Calculated properties

Compound; System; Method; Result
gaseous Al(vinyl)3; -; PBE0-D3(BJ); "dipole moment 0.00 D; HOMO energy -7.77 eV; theoretical HOMO-LUMO gap 6.24 eV; zero-point energy 330.7 kJ/mol; standard entropy at 298 K 397 J/(mol K); harmonic wavenumber of the strongest infrared band 695 cm-1"
gaseous Mo(BCl2O)ClF4; -; ωB97X-D3(BJ); dipole moment 2.00 D
gaseous SnMe4; name: tetramethyltin; ωB97M-V without VV10//ωB97X-D3(BJ); dipole moment 0.00 D
gaseous ZrCl2(OiPr); name: dichloro(isopropoxo)zirconium; ωB97M-V without VV10//ωB97X-D3(BJ); dipole moment 3.71 D
an isolated pair of neutral Mn and Lu atoms; lowest electronic state found, positive if the Lu end is positive; scalar-relativistic r²SCAN; "dipole moment (1.3 Å apart) 0.22 D; dipole moment (1.4 Å apart) 0.66 D; dipole moment (1.5 Å apart) 1.17 D; dipole moment (1.6 Å apart) 1.15 D; dipole moment (1.8 Å apart) -0.18 D; dipole moment (2 Å apart) 1.00 D"
two-atom system of uncharged Sn and La in free space; lowest state identified, negative values mean the lanthanum end is negative; scalar-relativistic r²SCAN; "dipole moment (1.4 Å apart) 6.43 D; dipole moment (1.5 Å apart) 6.44 D; dipole moment (1.6 Å apart) 5.76 D; dipole moment (1.8 Å apart) 3.59 D; dipole moment (2 Å apart) 1.52 D; dipole moment (2.2 Å apart) 4.06 D"
gaseous ZnMe(vinyl); name: methyl(vinyl)zinc; ωB97M-V without VV10//ωB97X-D3(BJ); dipole moment 0.18 D
gaseous SO2Br2; name: dibromodioxosulfur; ωB97M-V without VV10//ωB97X-D3(BJ); dipole moment 2.22 D